First-principles data

Compound & Space group & Functional & Energy of formation [eV per atom] \\
\hline
protactinium vanadium iodide PaVI6 & #162 & r2SCAN+U+rVV10 & -0.99 \\
barium palladium arsenide BaPd4As6 & #15 & DFT-r2SCAN & -0.60 \\
Sr2ZnBi2 & Pbcm & r2SCAN+rVV10 & -0.86 \\
Ag2HfS3 & C2/m & DFT-r2SCAN & -0.91 \\
Ra2YCu2CoO7 & #47 & r2SCAN+U & -2.11 \\
ordered V3W0.75Mo0.25 & #123 & DFT-r2SCAN & -0.05 \\
Na-Mg-Tl compound Na5Mg2Tl4 & #10 & DFT-r2SCAN & -0.12 \\
Ca-Ag-Au compound Ca5AgAu4 & #123 & DFT-r2SCAN & -0.71 \\
Ca-La-Ni compound CaLa12Ni6 & #204 & DFT-r2SCAN & -0.18 \\
RbLu(NH2)4 & #15 & DFT-r2SCAN & -0.62 \\
holmium copper oxide Ho2Cu2O5 & #33 & DFT-r2SCAN & -2.50 \\
palladium tin antimonide Pd2Sn4Sb & #166 & DFT-r2SCAN & -0.22 \\